Computed values

r2SCAN+rVV10 run on YScZnIn (F-43m) finished: formation energy = -0.49 eV/atom
PBEsol run on Ba2LaO3 (Immm) finished: formation energy = -2.72 eV/atom
HSE06 run on Mo6CoRh (Pm-3) (remark: doubtful: it includes the strain energy of another functional's geometry) finished: formation energy = 0.07 eV/atom
vdW-DF-cx run on Ba2MnO4 (I4/mmm) (remark: not the ground state; doubtful: it includes the strain energy of another functional's geometry) finished: formation energy = -2.67 eV/atom